Computed values

Compound  Symmetry  Method  Formation energy from the elements [eV per atom]
cesium neodymium terbium telluride (Cs2NdTbTe4)  P2/m, #10  r2SCAN  -1.68
Lu2HgSe2S2  C2/m, #12  r2SCAN+rVV10  -1.56
CuAl2PN4  Pmn2_1, #31  r2SCAN  -1.00
Ba3B2N4  Pm-3m  r2SCAN  -1.22
Zr7TiNi8CAs7  Pm, #6  PBEsol  -0.86
Ti4MoB2HSe  I4/mcm, #140  PBEsol  -0.88
intermetallic Sr2Pt  Pnma, #62  r2SCAN  -0.68
4H-Au  P6_3/mmc, #194  r2SCAN+rVV10  0.00